AsLi2NbO6 (R3, No. 146), uniaxial strain ε = +3% along [0001] by PBE (remark: doubtful) → effective mass of electrons 1.06 m_0
HfO4Ti (Cmmm, No. 65) by PBEsol → effective mass of electrons 0.97 m_0
Bi2GaInO6 (P-6m2, No. 187) by BLYP → effective mass of electrons 0.40 m_0
Ba2SrTi3O9 (P4mm), +1.5% biaxial strain in the (100) plane, other dimensions held by PBE → effective mass of electrons 0.67 m_0
Sc3Ga2AlN6 (Cm), at 12 GPa by PBE → effective mass of electrons 0.71 m_0
TaNbO5 (Pm) by PBE (remark: doubtful) → effective mass of electrons 0.55 m_0
GeN4SiZn2 (Pc, No. 7) by PBEsol → effective mass of electrons 0.24 m_0
Al5C3N (P6_3/mmc, No. 194), uniaxial strain ε = -1% along [0001] by PBE+D3 → effective mass of electrons 0.34 m_0
Ca2SO (P4/mmm) by PBEsol → effective mass of electrons 0.39 m_0
AlAsIn7P7 (Pm, No. 6) by PBEsol → effective mass of electrons 0.06 m_0
cubic BaO3Ti, ε_biax = +2.4% in the (001) plane by r2SCAN → effective mass of electrons 0.67 m_0 [expt.: unstrained BaO3Ti (P4mm): electron mass = 6.5 m_e]
AlB3N3P (P-6m2, No. 187) by rev-vdW-DF2 → effective mass of electrons 0.32 m_0
O2SnZn (P4mm, No. 99) by PBE+D3(BJ) (remark: doubtful) → effective mass of electrons 0.32 m_0
CdSe2Zn (P3m1, No. 156) by r2SCAN → effective mass of electrons 0.11 m_0
Ba3Hf2O9Zr (P4/mmm, No. 123) by LDA → effective mass of electrons 0.49 m_0
Mo2SeTe3 (Imm2, No. 44) by rev-vdW-DF2 (remark: doubtful) → effective mass of electrons 0.54 m_0